{"formula": "bond scission of adsorbed BF2 that gives BF* and F* on tungsten (110)", "xc": "rev-vdW-DF2", "remark": "not checked against measurements", "reaction energy with each species adsorbed separately [eV]": -0.57}
{"formula": "isolated system of one neutral hafnium atom and one neutral gold atom", "case": "lowest electronic state found, relative to the separate atoms", "xc": "scalar-relativistic Hartree-Fock", "remark": "not checked against measurements", "interaction potential at an internuclear distance of 0.45 Å [eV]": 7523.1, "interaction potential at an internuclear distance of 0.5 Å [eV]": 5294.6, "interaction potential at an internuclear distance of 0.6 Å [eV]": 2674.7, "interaction potential at an internuclear distance of 0.7 Å [eV]": 1462.6, "interaction potential at an internuclear distance of 0.8 Å [eV]": 836.5, "interaction potential at an internuclear distance of 0.9 Å [eV]": 493.6}
{"formula": "In-Ga-O in the amorphous phase (In:Ga at. ratio 1:2)", "case": "In atom (neighbours O at 2.03, 2.04, 2.20, 2.22 and 2.30 Å; H at 2.19 Å; nearest metal Ga at 3.07 Å; 2.19 Å from the defect) at an O vacancy holding two H (charge +1; as two H on metals; the missing O was bonded to 1 In and 2 Ga; nearest metals Ga at 1.8 Å, In at 2.4 Å, In at 3.1 Å, Ga at 3.3 Å and Ga at 3.4 Å)", "xc": "HSE06 on r2SCAN geometries", "remark": "a learned potential made the glass; this method's Ga and In couplings were 30 to 70% too small in two measured radicals; the isotropic part lacks core polarization; this form is never the stable one in HSE06", "a_iso(¹¹⁵In) [MHz]": -90.0, "¹¹⁵In HFCC (smallest-magnitude principal component) [MHz]": -75.0, "¹¹⁵In hyperfine interaction along the principal axis of second-strongest coupling [MHz]": -92.0, "principal hyperfine parameter Aii of ¹¹⁵In (largest in magnitude) [MHz]": -102}
{"formula": "(2×1) Si(001) at zero adsorbate coverage", "case": "reaction GeH3SiH3(g) → GeH2SiH3* + H* (dissociative adsorption) at the two atoms of one dimer (bare Si and bare Si), 2.36 nm² cell", "xc": "transition-state theory on RPBE//r2SCAN+rVV10", "remark": "r2SCAN+rVV10 missed its lab check on barriers", "log_10 r for barrier crossing from the gas phase (r in s⁻¹ per unoccupied site, p = 1 Torr, T = 400 °C)": -0.6, "log_10 r for barrier crossing from the gas phase (r in s⁻¹ per unoccupied site, p = 1 Torr, T = 600 °C)": -0.1, "log_10 r for barrier crossing from the gas phase (r in s⁻¹ per unoccupied site, p = 1 Torr, T = 800 °C)": 0.3, "log_10 r for barrier crossing from the gas phase (r in s⁻¹ per unoccupied site, p = 1 Torr, T = 1000 °C)": 0.5}
{"formula": "isolated system of one neutral sodium atom and one neutral thallium atom", "case": "lowest electronic state found, head-on collision, by centre-of-mass energy", "xc": "scalar-relativistic PBE0", "remark": "not checked against measurements; lacks spin-orbit coupling, which matters here", "internuclear separation at closest approach for E = 1 eV [angstrom]": 2.207, "internuclear separation at closest approach for E = 3 eV [angstrom]": 1.956, "internuclear separation at closest approach for E = 10 eV [angstrom]": 1.620, "internuclear separation at closest approach for E = 30 eV [angstrom]": 1.326, "internuclear separation at closest approach for E = 100 eV [angstrom]": 1.038}
{"formula": "initially clean Cu(110) after adsorption of 11.2 Cl atoms per nm²", "case": "0.72 nm² cell", "xc": "r2SCAN+rVV10", "remark": "a rebuilt layer, which a real surface needn't reach; from a provisional projection", "mean ICOHP for Cl-Cu pairs where the added Cl binds to 3 Cu [eV]": -1.40, "mean ICOBI per Cl–Cu bond, added Cl with 3 Cu neighbors": 0.19}
{"formula": "Al2O3 on GaAs(001) with As termination", "case": "O atom (bonded to 3 Al at 1.79 to 1.92 Å; 3.9 Å into the amorphous Al2O3 from the interface) in a stack", "xc": "r2SCAN ΔSCF on HSE06 geometries", "remark": "atoms' shifts narrowly missed their lab check; one small model of the interface", "ΔEB(O 1s) referenced to the average line position inside the a-Al2O3 layer [eV]": -0.58}
{"formula": "amorphous In-Ga oxide (In:Ga = 1:1)", "case": "O atom (bonded to 1 In and 2 Ga; 3.92 Å from the defect) at interstitial H (charge +1; as a hydroxyl; nearest metals Ga at 2.3 Å, Ga at 2.3 Å, Ga at 2.5 Å, Ga at 2.9 Å and In at 3.2 Å)", "xc": "HSE06 on r2SCAN geometries", "remark": "such values missed their lab check; a learned potential made the glass", "NQCC C_Q for ¹⁷O [MHz]": 5.11}
{"formula": "HCOO adsorbed on Ru(0001) precovered with 0.6 cymene per nm²", "case": "1.59 nm² cell, cymene: p-cymene", "xc": "rev-vdW-DF2", "remark": "this method missed its lab check on clean surfaces; the clean surface's cell may differ in width", "adsorption energy penalty vs. the clean surface (positive = weaker binding) [eV]": -0.02}
{"formula": "a-In–Ga–Zn–O with cation ratio In:Ga:Zn = 10:1:1", "case": "O atom (bonded to 2 In and 1 Ga at 1.89 to 2.12 Å), defect-free, quenched sample 3", "xc": "LAK on r2SCAN geometries", "remark": "such values missed their lab check; a learned potential made the glass", "NQCC C_Q for ¹⁷O [MHz]": 4.17}
{"formula": "a-Al2O3 with a surface OH coverage of 7.2 per nm²", "case": "dicarbonyl(cyclopentadienyl)(ethyl)ruthenium adsorbed, 1.11 nm² cell", "xc": "r2SCAN+rVV10", "remark": "includes a surface proton's move; one patch of a glass that a learned potential made; the slab has a lower form", "minimum interatomic distance between O of the adsorbed molecule and Al of the substrate surface [angstrom]": 2.22, "sum of the Bader net atomic charges over the adsorbed molecule [e]": 0.01}
{"formula": "clean NiAl(110)", "case": "Hf atom (bonded to 3 N and 5 C) of intact adsorbed HfCp(NMe2)3, coverage 1.08 per nm²", "xc": "r2SCAN ΔSCF on r2SCAN+rVV10 geometries", "remark": "not checked against measurements; the hole is probably overscreened in this small cell; a charge-transfer final state, so the main line may lie higher; less sure for a transition metal in a compound", "core-level Hf 4f7/2 binding-energy shift (relative to Hf bonded to 3 N and 5 C in gaseous HfCp(NMe2)3, after adding the adsorbate-free surface's work function) [eV]": 0.76, "final-state (screening) part of the Hf 4f7/2 shift (relative to Hf bonded to 3 N and 5 C in gaseous HfCp(NMe2)3, after adding the adsorbate-free surface's work function) [eV]": -1.49}
{"formula": "a-Si3N4 surface bearing 4.3 NH2 groups and 4.3 NH groups per nm²", "case": "reaction [C5H7O2]* + MoCl5 → Cl* + [C5H7O2]MoCl4 at a full inhibitor layer of acetylacetone (enol) (bound by Hacac + NH2* → C5H7O2* + NH3; 3.4 per nm²), 1.16 nm² cell, gas at 10 Pa", "xc": "transition-state theory on rev-vdW-DF2//r2SCAN+rVV10", "remark": "not checked against measurements; a higher saddle may lie on the way; from a constrained structure, not a true saddle; its edge-sharing tetrahedra may be unusually reactive; one patch of a glass that a learned potential made; the slab has a lower form; with estimated vibrations", "Arrhenius activation energy of the surface reaction starting from the adsorbed state at 400 °C [eV]": 4.02, "log10 of the forward rate constant from the adsorbed state (s⁻¹) at 400 °C": -16.9, "common logarithm of the rate coefficient for the reverse process (per second) at 400 °C": -7.6, "log10 of the reaction probability at 400 °C": -26.3}
{"formula": "a-In–Ga–Zn–O with cation ratio In:Ga:Zn = 2:1:1", "case": "O atom (bonded to 1 In, 1 Ga and 1 Zn at 1.84 to 2.27 Å), defect-free, quenched sample 1", "xc": "HSE06 on r2SCAN geometries", "remark": "such values missed their lab check; a learned potential made the glass", "NQCC C_Q for ¹⁷O [MHz]": 3.96}
{"formula": "clean m-HfO2(-111)", "case": "Hf atom (bonded to 3 N and 5 C, and to 2 O of the surface) of intact adsorbed HfCp(NMe2)3, coverage 0.76 per nm²", "xc": "r2SCAN+rVV10", "d_min(Hf–N) [angstrom]": 2.11, "maximum bond distance r_max(Hf–N) [angstrom]": 2.34, "d_min(Hf–C) [angstrom]": 2.52, "maximum bond distance r_max(Hf–C) [angstrom]": 2.62, "shortest Hf–O bond length to the surface [angstrom]": 2.16, "maximum bond length r_max(Hf–O_surf) [angstrom]": 2.52}
{"formula": "Ni", "sg": "Fm-3m", "case": "solute Au on the (111) surface, unreconstructed, with the B step (close-packed, with a triangular microfacet), on the vicinal (332) surface with terraces 11.3 Å wide, one Au per 7.3 Å of step, with Au attached to the step as an adatom", "xc": "PBEsol", "magnetic moment on the Au atom [μB]": 0.0}
{"formula": "SiO2/4H-SiC(11-20) stack", "case": "Si dangling bond (backed by three C) (charge 0; spin moment 1 μB; 0.8 Å into the 4H-SiC from the interface; nearest its centre are Si at 0.0 Å, C at 1.8 Å and C at 1.9 Å) in a stack", "xc": "PBEsol on HSE06 geometries", "remark": "atoms' shifts narrowly missed their lab check; one small model of the interface", "mean initial-state Si 2p core-level shift (CLS) in binding energy due to the defect for 2 atoms at 3.0 Å from its centre [eV]": 0.01, "mean initial-state Si 2p core-level shift (CLS) in binding energy due to the defect for 3 atoms at 3.1 Å from its centre [eV]": 0.01, "initial-state contribution to the defect-induced Si 2p binding-energy shift of an atom 3.2 Å from the defect's center [eV]": 0.01, "initial-state contribution to the defect-induced C 1s binding-energy shift of an atom 3.2 Å from the defect's center [eV]": -0.01, "mean initial-state C 1s core-level shift (CLS) in binding energy due to the defect for 2 atoms at 3.5 Å from its centre [eV]": 0.01, "initial-state contribution to the defect-induced O 1s binding-energy shift of an atom 3.5 Å from the defect's center [eV]": 0.01}
{"formula": "Si3N4/Al0.25Ga0.75N (polar faces)", "case": "Si dangling bond (backed by three N) (charge +1; 0.6 Å into the amorphous Si3N4 from the interface at the N face (000-1) of Al0.25Ga0.75N; nearest its centre are Si at 0.0 Å, N at 1.7 Å and N at 1.8 Å) in a stack", "xc": "PBEsol on HSE06 geometries", "remark": "atoms' shifts narrowly missed their lab check; one small model of the interface", "initial-state contribution to the defect-induced Ga 2p binding-energy shift of an atom 3.2 Å from the defect's center [eV]": 0.77, "defect-induced ΔEB(N 1s) (initial state, one atom 3.2 Å from the defect center, lower of 2 distinct values there) [eV]": 0.35, "defect-induced initial-state N 1s binding-energy shift for one atom 3.2 Å from the defect center (higher-valued of 2 site types at that distance) [eV]": 0.43, "initial-state contribution to the defect-induced N 1s binding-energy shift of an atom 3.4 Å from the defect's center [eV]": 0.24}
{"formula": "adsorbed atomic chlorine on (0001)-oriented Co bearing a complete hydrogen adlayer in fcc hollows", "case": "coverage 1.19 per nm²", "xc": "r2SCAN+rVV10", "distortion energy of the surface on adsorption [eV]": 0.93, "interaction energy (E_int) of the distorted fragments, adsorbate and surface [eV]": -3.49, "nonlocal vdW term of the adsorption energy [eV]": -0.19, "adsorption-induced change in zero-point energy [eV]": 0.03, "largest harmonic wavenumber of the adsorbed species [cm-1]": 296}
{"formula": "a free-standing (101) film of 6 cation layers cut from tetragonal (P42/nmc) Hf0.5Zr0.5O2", "case": "indexed on a 3.6 × 3.6 × 5.2 Å cell, Hf and Zr in alternate planes, with 2 H2O taken up on each face per 45 Å² cell", "xc": "one-shot HSE06 on r2SCAN+rVV10 orbitals and geometries", "remark": "not checked against measurements; sensitive to the arrangement of H; the k-mesh can miss a band edge", "EEA from the bulk CB edge on the high-vacuum-level side of the film [eV]": 1.84, "electron affinity from the bulk CBM at the surface with the lower vacuum level [eV]": 1.68}
{"formula": "amorphous InGaZnO4", "case": "Zn atom (bonded to 4 O at 1.94 to 2.02 Å), defect-free, quenched sample 5", "xc": "r2SCAN with semicore states", "remark": "such values missed their lab check; a learned potential made the glass; the sign means little, as η is near 1", "C_Q (e²qQ/h) of ⁶⁷Zn [MHz]": 18.3}
{"formula": "antiparallel bilayer of WSi2N4 on MoSi2N4 sliding from AbBcBbA BaAcAaB to AbBcBbA CbBaBbC stacking", "case": "sites lettered from the bottom, anions in capitals, strained to a common lattice", "xc": "LDA", "remark": "not checked against measurements", "peak interlayer shear stress (out of AbBcBbA BaAcAaB stacking) [MPa]": 1158}
{"formula": "Ni(CO)4 adsorbed on α-cristobalite SiO2(101) with 4.9 single silanols per nm²", "case": "coverage 0.61 per nm², intact", "xc": "ωB97M-V//r2SCAN+rVV10", "remark": "the same calculation in r2SCAN+rVV10 missed its lab check", "adsorption energy E_ads (negative = exothermic) [eV]": -0.49}
{"formula": "gaseous AlMe(Me-amd)", "case": "name: (N,N'-dimethylacetamidinato)(methyl)aluminium", "xc": "binary-encounter-Bethe (BEB) theory on Hartree-Fock orbitals with an ωB97M-V threshold", "remark": "not checked against measurements", "electron-impact ionization rate constant (Maxwellian EEDF, Te = 2 eV) [m³/s]": 2.1e-15, "electron-impact ionization rate constant (Maxwellian EEDF, Te = 3 eV) [m³/s]": 8.7e-15, "electron-impact ionization rate constant (Maxwellian EEDF, Te = 5 eV) [m³/s]": 3.7e-14, "electron-impact ionization rate constant (Maxwellian EEDF, Te = 10 eV) [m³/s]": 1.6e-13}
{"formula": "a-In2O3", "case": "O atom (bonded to 4 In; 3.17 Å from the defect) at an O vacancy holding one H (charge +1; as H on metal; the missing O was bonded to 3 In; nearest metals In at 2.0 Å, In at 2.2 Å, In at 2.5 Å, In at 3.2 Å and In at 3.7 Å)", "xc": "HSE06 on r2SCAN geometries", "remark": "such values missed their lab check; a learned potential made the glass", "NQCC C_Q for ¹⁷O [MHz]": -3.64}
{"formula": "clean TiN(100)", "case": "(2,4-dimethylpentadienyl)(ethylcyclopentadienyl)ruthenium adsorbed on a full inhibitor layer of acetylacetone (enol) (bound by Hacac → C5H7O2* + ½ H2; 3.4 per nm²), 1.78 nm² cell, gas at 10 Pa", "xc": "transition-state theory on optB88-vdW//r2SCAN+rVV10", "remark": "not checked against measurements; its electronic state is in doubt; with estimated vibrations", "log10(θ) at adsorption-desorption equilibrium for the intact molecule, 250 °C, reactions ignored": -8.6}
{"formula": "isolated system of one neutral platinum atom and one neutral mercury atom", "case": "lowest electronic state found, relative to the separate atoms", "xc": "scalar-relativistic Hartree-Fock", "remark": "not checked against measurements; lacks spin-orbit coupling, which matters here", "interaction potential at an internuclear distance of 1.2 Å [eV]": 153.8, "interaction potential at an internuclear distance of 1.3 Å [eV]": 102.2, "interaction potential at an internuclear distance of 1.4 Å [eV]": 67.63, "interaction potential at an internuclear distance of 1.5 Å [eV]": 44.85, "interaction potential at an internuclear distance of 1.6 Å [eV]": 29.67, "interaction potential at an internuclear distance of 1.8 Å [eV]": 12.64}
{"formula": "bond scission of adsorbed CH3CNHC that gives CH3CNC* and H* on rhodium (111)", "xc": "harmonic transition-state theory on RPBE//rev-vdW-DF2", "lg(k_fwd/s⁻¹) at 200 °C": -1.6, "lg(k_fwd/s⁻¹) at 300 °C": 0.9, "lg(k_fwd/s⁻¹) at 400 °C": 2.7, "base-10 logarithm of the per-site reverse rate constant in s⁻¹ at 300 °C and unit coverages": 0.1}
{"formula": "w-AlN:Lu with Lu at 50% of cation sites", "case": "stress-free, one quasi-random Al24Lu24N48 cell", "xc": "HSE06", "piezoelectrically stiffened longitudinal sound velocity along the c axis [km s⁻¹]": 5.60}
{"formula": "gas-phase reaction [Li(OMe)]2 → 2 Li(OMe)", "xc": "r2SCAN-D4//PBE0-D3(BJ)", "remark": "not checked against measurements", "enthalpy of dissociation at 298 K [kJ mol⁻¹]": 234.4}
{"formula": "gas-phase reaction SnH2(thf) → SnH2 + THF", "case": "thf: tetrahydrofuran", "xc": "a collision-limit estimate on ωB97M-V//PBE0-D3(BJ)", "remark": "not checked against measurements", "maximum possible log10 k∞ at 200 °C, k∞ in s⁻¹": 8.9, "maximum possible log10 k∞ at 300 °C, k∞ in s⁻¹": 10.3, "maximum possible log10 k∞ at 400 °C, k∞ in s⁻¹": 11.2}
{"formula": "4H-SiC", "sg": "P63mc", "case": "Mn on Si's site, 4H polytype, charge -2, spin 5/2, on the hexagonal site of Si, about C3v symmetry, nucleus: Mn with 4 C at 2.06 to 2.07 Å, part of the defect and with the most spin", "xc": "r2SCAN on HSE06 geometries", "remark": "not checked against measurements", "CQ(⁵⁵Mn) [MHz]": 2.96}